Calculated properties

tetragonal BaTiO₃ in P4mm, neutral O vacancy defect (Vac_O) (next to 1 Ti), 30-atom supercell, elemental reference states by PBEsol => E_form 5.19 eV
Si₄GeSn₃ in Cm, neutral Si vacancy defect (Vac_Si) (site 2 of 3), 32-atom supercell, elemental reference states by SevenNet-0 (machine-learned potential) => E_form 0.96 eV
HfTiSi4 in Amm2, neutral Si vacancy (site 2 of 4), 30-atom cell, from the pure elements by rev-vdW-DF2 (remark: doubtful: it includes the strain energy of another functional's geometry) => E_form 0.68 eV
FeI₂ in P3̄m1, neutral Fe interstitial (Feᵢ), 24-atom cell, I-rich growth conditions by optB88-vdW (remark: doubtful: it includes the strain energy of another functional's geometry) => E_form 3.19 eV
Li2TaNbO6 in Amm2, neutral O vacancy (next to 1 Li, 1 Nb and 1 Ta), 30-atom cell, from the pure elements by PBE => E_form 5.66 eV
WMoS₄ in P6̄m2, neutral interstitial Li (Liᵢ), 24-atom supercell, elemental reference states by PET-MAD-S 1.6+D3(BJ) (machine-learned potential) => E_form -1.46 eV
Li₁₁Mg in P6̄m2, neutral Mg-on-Li antisite defect (Mg_Li) (site 1 of 6), 48-atom cell, Li-rich growth conditions by PBE (remark: doubtful: it includes the strain energy of another functional's geometry) => E_form -0.16 eV
Pd₆GeSi₂ in P31m, neutral Pd vacancy defect (Vac_Pd) (4-fold site), 27-atom supercell, elemental reference states by LAK (remark: doubtful: it includes the strain energy of another functional's geometry) => E_form 0.87 eV
GeSi₂O₆ in C2, neutral Si-on-Ge antisite defect (Si_Ge), 36-atom supercell, elemental reference states by PBEsol => E_form -3.58 eV
HfZrN₂ in P4/mmm, neutral N vacancy defect (Vac_N) (next to 4 Hf and 2 Zr), 32-atom supercell at -0.8% equibiaxial strain parallel to (001), pure elements as reservoirs by SCAN (remark: doubtful: it includes the strain energy of another functional's geometry) => E_form 3.57 eV
SeS2 in C2, neutral Se interstitial, 24-atom cell, Se-rich by PET-OMat-S+D3(BJ) (machine-learned potential) => E_form 0.84 eV
Si₂GeSn in P3m1, neutral Si vacancy defect (Vac_Si) (next to 1 Ge and 3 Sn), 36-atom supercell, elemental reference states by r2SCAN => E_form 1.36 eV
Cr₃Fe₃Ge₂ in P6̄m2, neutral Ge vacancy defect (Vac_Ge) (site 1 of 2), 24-atom supercell, elemental reference states by MACE-MPA-0 (machine-learned potential) => E_form 2.47 eV
Ga₂TeS in P6̄m2, neutral Te-on-S antisite defect (Te_S), +1.5% biaxial epitaxial strain on (0001) (ordered-phase indexing), 32-atom simulation cell, elemental phases as reference by PET-OMat-S+D3(BJ) (machine-learned potential) => E_form 0.49 eV
Hf₂Ge in I4/mcm, neutral Ge vacancy defect (Vac_Ge), (001) biaxial strain ε = -2%, 24-atom cell, Ge-rich limit by LDA (remark: doubtful: it includes the strain energy of another functional's geometry) => E_form 3.59 eV
Ga₅As₄Sb in Cm, neutral As vacancy defect (Vac_As) (site 2 of 4), 30-atom supercell, elemental reference states by PBE (remark: doubtful) => E_form 2.90 eV